- YPt2In in No. 194, crystal structure from r2SCAN: HSE06 + Boltzmann transport with a constant mean free path (remark: the same calculation in r2SCAN missed its lab check; the mean Hall coefficient's sign depends on the scattering that is assumed) ordinary weak-field Hall coefficient at 295 K (negative if electron-like) (field along a) -2.10 ×10⁻¹⁰ m³/C, ordinary weak-field Hall coefficient at 295 K (negative if electron-like) (field along c) -0.390 ×10⁻¹⁰ m³/C, ordinary weak-field Hall coefficient at 295 K (negative if electron-like) (averaged over directions) -1.53 ×10⁻¹⁰ m³/C
- clean Si(001)-2×1, reaction AsH3(g) → AsH2* + H* (dissociative adsorption) at neighbouring atoms of two dimers in one row (bare Ge and bare Ge), 2.36 nm² cell: rev-vdW-DF2//r²SCAN+rVV10 (remark: not checked against measurements) adsorption energy before reaction (negative if bound) -0.71 eV
- (111)-oriented CoSi2 with a bare surface ending in the atomic planes Si, Co, Si, surface Si atom (bonded to 3 Co and 3 Si, and to In of the adsorbate; level with the adsorbate-free surface's top heavy atom) beside intact adsorbed InCl3, adsorbed at a surface density of 0.91 × 10¹⁴ per cm²: r²SCAN on r²SCAN+rVV10 geometries (remark: at best metastable, as a reacted form is lower) Bader charge of Si (ground state) 0.43 e, Bader charge of Si (with the core hole, counting its charge) -0.47 e
- gas-phase dissociative ionization e⁻ + GaMe(NMe2) → Ga(NMe2) + CH3⁺ + 2 e⁻: ωB97M-V//ωB97X-D3(BJ) (remark: not checked against measurements) thermochemical threshold energy at 0 K 10.80 eV
- CH3-covered Si-terminated tetragonal WSi2(112), surface cell area 1.24 nm²: optB88-vdW//rev-vdW-DF2 (remark: not checked against measurements; the surface itself rearranges; at best metastable in rev-vdW-DF2; a forced packing, past saturation) mean adsorption energy per adsorbate (negative if bound) (12.9 per nm²) -1.42 eV, mean adsorption energy per adsorbate (negative if bound) (13.7 per nm²) -1.21 eV
- amorphous SiO2 with 1.4 free OH per nm², etch step (*O)3Si(OH) + HF(g) → (*O)3SiF + H2O(g) (HF replacing OH), at the Si that starts bonded to O at 1.62, O at 1.63, O at 1.65 and O at 1.66 Å, whose 1.62 Å bond breaks, 1.45 nm² cell: r²SCAN+rVV10 (remark: one patch of a glass that a learned potential made; one site of one small amorphous model; the surface is metastable, as it has a lower form) zero-point correction to the activation barrier (from the adsorbed state) -0.05 eV, zero-point correction to the transition-state energy (relative to the separated reactants) 0.03 eV, zero-point correction to the adsorption energy before reaction 0.07 eV, zero-point correction to the reaction energy (from the separated reactants to the separated products) 0.02 eV
- isolated Fe atom on defective free-standing ML InSe (one V_Se, upper face), landing site when arriving from above, periodic 63-atom sheet: r²SCAN+rVV10 highest filled level relative to the vacuum (on the atom's side) -5.43 eV, lowest empty level relative to the vacuum (on the atom's side) -4.60 eV
- amorphous In-Ga-Zn oxide (In:Ga:Zn = 5:1:6), O atom (neighbours Zn at 2.02 Å (which has 4 O), In at 2.14 Å (5 O), Zn at 2.24 Å (5 O), In at 2.36 Å (6 O)), defect-free, quenched sample 4, 1 eV broadening, energy scale calibrated to ZnO's measured peak: r²SCAN with half a core hole (remark: such values missed their lab check; a learned potential made the glass) onset of the O K-edge absorption (where the cross-section reaches 0.25 Mb) 531.01 eV, centroid of the O K-edge absorption (over 528 to 548 eV) 537.92 eV, peak energy of the O K-edge absorption (1st of 2 peaks) 535.9 eV, peak energy of the O K-edge absorption (2nd of 2 peaks) 537.9 eV